Computed values

DD-r2SCANH run on Au2Cs2S3SeZr [No. 1] finished: calculated direct gap E_g,dir = 2.947 eV
r2SCAN run on KNbS2 [P-6m2] finished: harmonic mean of the directional hole effective masses = 0.528 m₀
PET-OMat-S (machine-learned potential) run on Ag2SnSeTe2 [Cmc21] (remark: without LO-TO splitting) finished: highest-frequency Γ mode without LO–TO splitting = 184 cm^-1
r2SCAN+SOC run on Ta4Pd3Pt3 [Cmmm] finished: mean atomic volume = 16 Å³ per atom
HSE06+D3(BJ) run on ZrS2 (zirconium disulphide) [No. 166], -2% biaxial strain in the (0001) plane finished: calculated direct gap E_g,dir = 2.526 eV
PBEsol run on Ag3Cs3P2 [No. 166] finished: calculated direct gap E_g,dir = 1.430 eV
PBEsol run on Rb2NaTcO4 [I-4] finished: electron effective mass = 1.48 m₀
r2SCAN run on ordered Mg0.5Zn0.5S0.5Se0.5 [No. 160], +3% biaxial strain in the (10-10) plane, other dimensions held finished: static dielectric constant κ = 9
r2SCAN+rVV10 run on PbBr2 (plumbous bromide) [No. 156] finished: ρ = 5.785 g/cc, mean nearest-neighbour distance = 3.041 Å, lattice parameter a = 4.409 Å, mean bond length between the Pb site and its 6 nearest neighbours = 3.042 Å [lab value: PbBr2 (Pnma): density = 6.67 g/cm³]
rev-vdW-DF2 run on B2 MnPd, +1.2% biaxial strain in the (001) plane (remark: not the ground state) finished: density of states N(E) averaged over approximately E_F ± 0.2 eV = 0.534 states/eV per atom, spin polarization around the Fermi energy = -52.04 %, largest single-site spin moment (m_max) = 3.900 μ_B [lab value: unstrained MnPd (P4/mmm): ordered moment = 4.4 μB (for Mn, neutron diffraction)]
HSE06 run on BaSiF6 (barium fluosilicate) [No. 225], +1.5% biaxial strain in the (001) plane finished: calculated direct gap E_g,dir = 8.910 eV
r2SCAN run on Zn2PtAg [P4/mmm] finished: mean atomic volume = 15 Å³ per atom